Within HSE06 on r²SCAN geometries, heavily selenium-doped In₂O₃ (Ia-3) with 6.25% indium-site substitution (1.9×10²¹ cm⁻³) (periodic supercell, dopant charge state q = 0, site next to 6 O, undoped r2SCAN cell parameters, site point group 1, SOC not included) (remark: not checked against measurements; another form is close in energy, and other methods may prefer it) is found to have a theoretical mean energy of the second-lowest impurity band in the gap relative to the VBM of 0.65 eV, a theoretical onset of the second-lowest impurity band in the band gap above the VBM of 0.40 eV, a theoretical second-lowest in-gap impurity-band top, E − E_VBM of 0.69 eV, a filling of the second-lowest dopant-induced band in the gap of 100 %, a Se weight of the second-lowest in-gap impurity band of 18 % and a share on Se's neighbours of the second-lowest impurity band in the gap of 64 %. 4H-SiC (space group P6₃mc) with 1.56% of the C atoms replaced by Ti (7.6×10²⁰ cm⁻³) (charge-neutral periodic doping, quasicubic site bonded to 4 silicon atoms, cell fixed to the undoped r2SCAN lattice, dopant site symmetry m, no spin-orbit interaction) was studied in HSE06 on r²SCAN geometries (remark: not checked against measurements), where its theoretical mean energy of the second-lowest impurity band in the gap relative to the VBM equals 1.83 eV, its theoretical onset of the second-lowest impurity band in the band gap above the VBM equals 1.74 eV, its theoretical second-lowest in-gap impurity-band top, E − E_VBM equals 1.88 eV, its filling of the second-lowest dopant-induced band in the gap equals 100 %, its Ti weight of the second-lowest in-gap impurity band equals 48 % and its share on Ti's neighbours of the second-lowest impurity band in the gap equals 23 %.